{"formula": "AgMg2RhSb2", "sg": "#11", "xc": "r2SCAN+rVV10", "formation energy [eV per atom]": -0.36}
{"formula": "Tl4TiO4", "sg": "I-4", "case": "(120) surface", "xc": "r2SCAN+rVV10", "surface energy [J/m²]": 0.28}
{"formula": "Li2TaNbO4", "sg": "Pmma", "xc": "r2SCAN+rVV10", "formation energy [eV per atom]": -2.65}
{"formula": "CaO3Rh", "sg": "#55", "xc": "DFT (r2SCAN)", "volume [Å³ per atom]": 11.3}